Simulation summary

With DFT (PBEsol), we obtain for orthorhombic La2FePdGe4 (Amm2, No. 38) (FM spin arrangement) an enthalpy of formation of -0.7 eV per atom.
Calculations on Ga4Al3NAs6 (R3m) with PET-OMat-S (machine-learned potential) (remark: without LO-TO splitting) yield a highest-frequency Γ mode without LO–TO splitting of 557 cm-1.
With r2SCAN+D3(BJ), we obtain for TeSO4 (C2/c) (at 4 GPa) a computed minimum direct energy gap of 2.908 eV.
Calculations on orthorhombic PbGe2Si5 (Pmm2, No. 25) (at p = 2 GPa) with hybrid DFT (HSE06) yield a computed minimum direct energy gap of 0.701 eV and a 50th-percentile optical transition energy of 4.152 eV.
Calculations on Sr2LiAuIn4 (Amm2) with hybrid DFT (HSE06) yield a cell volume per atom of 26 Å^3/atom.
Calculations on trigonal Cs2MoF6 (P-3m1, No. 164) with HSE12s yield a computed energy band gap of 2.8 eV.
Calculations on In7P2As3Sb2 (Cm) with DFT (r2SCAN) yield a computed energy band gap of 0.0 eV.
With DFT (PBEsol), we obtain for tetragonal Fe2CoPd9 (P4/mmm, No. 123) a magnetic moment per atom of 1.0 μB per atom.